DFT results

In₄SbAs₃ in P4̄3m
functional: SCAN
V/N: 29.8 A^3/atom